First-principles data

## yttrium(III) iodide in P6<sub>3</sub>/m
PBEsol+U results
calculated E<sub>g</sub> (direct): 2.097 eV

## K3MnSi2O7 in P-1
PBE+U results
atomic volume: 14.3 Å³ per atom

## AlPu<sub>3</sub> in P4mm
r2SCAN meta-GGA results
average DOS within approximately ±0.4 eV of the Fermi level: 1.349 states/eV per atom
largest atomic spin magnetic moment: 4.463 μ_B

## Al<sub>3</sub>Rh<sub>2</sub> in P-3m1
MACE-MPA-0 (machine-learned potential) results
formation energy from the elements: -0.85 eV atom⁻¹

## ZnAuIr<sub>2</sub>Ba<sub>4</sub> in P-6m2
HSE06 hybrid DFT results
remark: doubtful: it includes the strain energy of another functional's geometry
formation energy from the elements: -0.28 eV atom⁻¹

## InRhRuHf in P4<sub>2</sub>/mmc
r2SCAN meta-GGA results
theoretical density: 12.51 g/cm^3
mean nearest-neighbour (NN) spacing: 2.778 Å

## HfSn2S6, sheet
r2SCAN meta-GGA results
unit cell dimension a: 3.655 Å
cell parameter along the b axis: 19.11 Å
mean nearest-neighbour (NN) spacing: 2.557 Å
vertical height h between the lowest and highest atoms: 2.923 Å
shortest Sn–neighbor distance in the first coordination shell: 2.562 Å
d<sub>max</sub> from Sn to its first coordination shell: 2.596 Å

## ZnAlMn<sub>2</sub> in P4/mmm
HSE06 hybrid DFT results
remark: doubtful
atomic volume: 15.5 Å³ per atom

## TiSHCl in R3m, (0001) in-plane biaxial strain of -0.8%
r2SCAN meta-GGA results
calculated E<sub>g</sub> (direct): 1.788 eV

## Co<sub>2</sub>Cu<sub>3</sub>Mo in P-6m2, lattice fixed to that of MoRu<sub>3</sub>Co<sub>2</sub>
vdW-DF-C09 results
magnetic moment: 0.58 μ_B/atom

## PbPdI<sub>6</sub> in R-3m, (0001) in-plane biaxial strain of -0.75%
r2SCAN meta-GGA results
remark: doubtful: the k-mesh, or the interpolation on it, may be too coarse
average DOS within approximately ±0.2 eV of the Fermi level: 0.406 states/eV per atom

## Ni<sub>2</sub>Pt<sub>2</sub>Ru<sub>3</sub>Mn<sub>3</sub> in P4mm
GGA-PBEsol results
remark: not the ground state
calculated band gap: 0.00 eV

## double perovskite La<sub>2</sub>MgGeO<sub>6</sub>, (0001) in-plane biaxial strain of -3%
HSE06 hybrid DFT results
remark: doubtful
hole effective mass (harmonic mean over directions): 1.600 m_e

## Sc<sub>4</sub>AsSe<sub>3</sub> in Cmmm
r²SCAN+rVV10 results
average DOS within approximately ±0.2 eV of the Fermi level: 0.484 states/eV per atom

## Ti<sub>3</sub>Si in Pm-3n
GGA-PBEsol results
remark: doubtful
Hill shear modulus: 64.01 GPa
Young's modulus E in the Hill approximation: 166.8 GPa
C<sub>11</sub>: 242.3 GPa
C<sub>12</sub>: 90.86 GPa
Voigt-Reuss-Hill Poisson ratio ν<sub>VRH</sub>: 0.303
longitudinal sound velocity v<sub>l</sub> (polycrystalline): 6.924 km s⁻¹

## BTl3Al3Sb7 in R3m
SevenNet-l3i5 (machine-learned potential) results
remark: without LO-TO splitting
ω<sub>max</sub>(Γ): 462 cm^-1

## PtReHf<sub>2</sub> in P4/mmm
HSE06 hybrid DFT results
formation energy from the elements: -0.88 eV atom⁻¹

## Hg<sub>2</sub>Cu<sub>4</sub>SiGeS<sub>4</sub>Se<sub>4</sub> in P1, at p = 4 GPa
HSE06 hybrid DFT results
unit cell dimension a: 6.548 Å
cell parameter along the b axis: 6.600 Å
lattice parameter c: 7.850 Å
theoretical density: 6.136 g/cm^3
mean nearest-neighbour (NN) spacing: 2.273 Å
shortest Ge–neighbor distance in the first coordination shell: 2.213 Å

## Ga<sub>5</sub>P<sub>2</sub>AsSb<sub>2</sub> in I-4m2, -3% equibiaxial strain in (001), other strain components zero
MS-PBEl results
calculated E<sub>g</sub> (direct): 0.680 eV

## Pb4H6Cl10Si4 in P-1, at 3 GPa
rVV10 results
remark: doubtful
hole effective mass (harmonic mean over directions): 0.550 m_e

## Zn<sub>2</sub>CuMgSe<sub>4</sub> in I-42m
r2SCAN meta-GGA results
formation energy from the elements: -0.77 eV atom⁻¹

## MnRb<sub>3</sub>O<sub>4</sub> in I-42m
DD-RSH-CAM results
magnetic moment: 0.25 μ_B/atom

## Al<sub>2</sub>Mg<sub>3</sub>P<sub>4</sub> in C2/c, at p = 6 GPa
GLLB-SC results
hole effective mass (harmonic mean over directions): 0.507 m_e

## ordered In<sub>0.4</sub>Ga<sub>0.6</sub>N in Cm
PET-OMat-S (machine-learned potential) results
formation energy from the elements: -0.25 eV atom⁻¹